DFT results

At the BEEF-vdW level, ErScNi [Pnma] shows a formation enthalpy of -0.37 eV atom⁻¹.
At the r²SCAN level, NbSbO4 [Pnna] shows a shear modulus of elasticity of 33 GPa and a Young's modulus (Y) of 89 GPa.
According to HSE, SrCa2F6 (strontium calcium fluoride) [I4/mmm] has a computed minimum direct band gap of 9.33 eV.
According to r2SCAN+rVV10, ordered In0.5Al0.5S [C2/c] has a crystal density of 3.49 g/cm^3, a ΔE vs. competing phases of 79 meV per atom and an E_coh of 4.06 eV atom⁻¹.
At the r²SCAN level, the Ta-Ni-Al compound Ta2NiAl3 [R-3m] shows a signed spin polarisation of the current (majority +, minority −) of 0.00 %, a minimum directional plasma frequency of 3.39 eV, a free-carrier plasma frequency along the direction where it is highest of 3.79 eV, a ρλ product of 16.1 10⁻¹⁶ Ω m², a ρλ figure of merit along the optimum axis of 15.0 10⁻¹⁶ Ω m² and a ρ_0λ along the worst transport axis of 16.6 10⁻¹⁶ Ω m².
According to r²SCAN, CaTi2Nb4N10 (calcium titanium niobium nitride) [P21/m] has a crystal density of 5.25 g/cm^3, a ΔE vs. competing phases of 72 meV per atom and an E_coh of 6.25 eV atom⁻¹.
At the HSE06 with spin-orbit coupling level, copper zinc silicon selenide [P-42m] shows a ΔE_g (smallest vertical gap minus band gap, HSE06 with SOC) of 0.29 eV and a SOC-induced band gap narrowing (HSE06) of 0.08 eV.
According to r²SCAN, Mg3W4(OH)S8Cl5 [P3] has a volume per atom of 20.3 Å^3/atom.